Simulation summary

crystal & space group & theory & result \\
\hline
trigonal Fe$_{4}$NiIr$_{7}$ & P$\bar{3}$m1 & r2SCAN meta-GGA & d$_{NN}$(Ni–Ir) 2.60 Å; d$_{NN}$(Fe–Ir) 2.61 Å \\
Fe3CoGa & Cm & r2SCAN meta-GGA & d$_{NN}$(Fe–Co) 2.37 Å; Fe–Fe nearest-neighbor distance 2.40 Å; d$_{NN}$(Co–Ga) 2.45 Å; d$_{NN}$(Fe–Ga) 2.46 Å \\
triclinic C$_{13}$H$_{11}$BrF$_{3}$NO$_{4}$ & P$\bar{1}$ & r²SCAN+rVV10 & d$_{NN}$(H–O) 1.00 Å; d$_{NN}$(C–H) 1.08 Å; d$_{NN}$(C–O) 1.21 Å; d$_{NN}$(C–N) 1.28 Å; d$_{NN}$(C–F) 1.34 Å; C–C nearest-neighbor distance 1.38 Å \\
monoclinic C$_{8}$H$_{16}$FeN$_{4}$Na$_{2}$O$_{4}$S$_{2}$ & P2$_{1}$/c & r²SCAN+rVV10 & d$_{NN}$(Na–N) 2.39 Å \\